DFT results

DFT (LDA) predicts that the (11-20) facet of Zn$_{2}$SeTe in R3m (film thickness 4.2 Å) has an electron affinity χ of 3.09 eV.